Calculated properties

Task: estimate the RPBE//r2SCAN+rVV10 result for the etch step (*N)2(*NH)SiF + PF3(g) → (*N)2SiF2 + *NH(PF2) (PF3 breaking the Si-N back bond (to *NH)) on Si3N4(0001) (β phase) covered by NH2 at 6.0 per nm² and NH at 6.0 per nm² (1.50 nm² cell) (remark: not checked against measurements).
Answer: reaction energy from the separated reactants to the product 3.87 eV

Task: estimate the RPBE//r2SCAN+rVV10 result for the etch step *TaBr3 + *Br → TaBr4(g) (the Ta is an adatom, and takes Br from the terrace) on Ta(110) with a terrace Br coverage of 3.3 nm⁻² (1.23 nm² cell) (remark: not checked against measurements; the open-shell product is less sure).
Answer: ΔEr for forming the separated products 2.86 eV and negative of the adsorption energy of the gaseous product in its most stable adsorbed form found 2.80 eV

Q: What does rev-vdW-DF2//r2SCAN+rVV10 give for the reaction [I]* + Hf(NMe2)4 → NMe2* + [I]Hf(NMe2)3 (Hf(NMe2)4 = tetrakis(dimethylamido)hafnium) at a full inhibitor layer of iodoethane (bound by EtI → C2H4* + I* + ½ H2; 2.7 per nm²) on bare W(110) slab (1.48 nm² cell) (remark: not checked against measurements; the separated products may be too high)?
A: The ΔEr for non-interacting reactants going to non-interacting products is 0.72 eV.

Task: estimate the RPBE//rev-vdW-DF2 result for the SiClF2* → SiF2* + Cl* step on the Ni-terminated δ-Ni2Si(100) slab (axes b < a < c) (remark: not checked against measurements).
Answer: ΔE_rxn (species adsorbed separately) 0.20 eV

Q: What does rev-vdW-DF2 give for the surface reaction CH2CH(CH2)O(ads) + O(ads) → CH2CH(CH)O(ads) + OH(ads) on Rh(211) (remark: not checked against measurements)?
A: The ΔE_rxn (species adsorbed separately) is -0.51 eV.

Q: What does rev-vdW-DF2//r2SCAN+rVV10 give for the reaction F* + H* → HF(g) (recombinative desorption) at the two atoms of one dimer (Si-F and Ge-H) on otherwise hydrogen-covered, 2×1-reconstructed (001) surface of silicon (2.36 nm² cell) (remark: not checked against measurements)?
A: The E(separated products) − E(initial state) is 2.52 eV, the reaction energy (to the adsorbed products, before desorption) is 2.24 eV and the volatile by-product desorption energy is 0.28 eV.

Task: estimate the r2SCAN+rVV10 result for the reaction MoOF4 → MoOF3* + F* on a-WO3 with 4.1 OH/nm² (W native oxide model) (1.46 nm² cell) (remark: not checked against measurements; one patch of a glass that a learned potential made; other bonds change too).
Answer: ΔE, separated reactants → adsorbed products -0.90 eV

Q: What does r2SCAN+rVV10//rev-vdW-DF2 give for the elementary step CH3NH* → CH3* + NH* on CoAl(110) with mixed Al/Co termination (remark: not checked against measurements; the slab's lower magnetic state isn't used)?
A: The ΔE_rxn (species adsorbed separately) is -0.80 eV.

Q: What does rev-vdW-DF2//r2SCAN+rVV10 give for the reaction Ru(tmm)(CO)3 → C7H5O3Ru* + H* (by C-H scission; Ru(tmm)(CO)3 = tricarbonyl(trimethylenemethane)ruthenium) at a full inhibitor layer of HCOOH (bound by HCOOH → CHO2* + ½ H2; 7.6 per nm²), less one molecule per cell, on bare Ru(0001) (1.57 nm² cell) (remark: not checked against measurements; the inhibitors move aside, over an unknown barrier)?
A: The ΔE, separated reactants → adsorbed products is 1.01 eV.

Task: estimate the rev-vdW-DF2 result for F loss from SiClF3* to give SiClF2* and F* on the Si-terminated (10-11) facet of hexagonal-phase MoSi2 (remark: not checked against measurements).
Answer: ΔE_rxn (species adsorbed separately) -0.32 eV

Q: What does r2SCAN+rVV10 give for the reaction O-H* + Ru(tmm)(CO)3 → O-Ru(CO)3(tmm·H)* (Ru(tmm)(CO)3 = tricarbonyl(trimethylenemethane)ruthenium) at a full inhibitor layer of (dimethylamino)trimethylsilane (bound by SiMe3(NMe2) + H* → SiC3H9* + C2H7N; 2.7 per nm²), less one molecule per cell, on amorphous MoO3 with 4.1 OH/nm² (model of the native oxide on Mo) (1.46 nm² cell) (remark: not checked against measurements; one patch of a glass that a learned potential made)?
A: The ΔE, separated reactants → adsorbed products is -0.99 eV.

Q: What does rev-vdW-DF2 give for C2H2_ad → 2 CH_ad on Ir(111) (remark: not checked against measurements)?
A: The ΔE_rxn (species adsorbed separately) is -0.63 eV.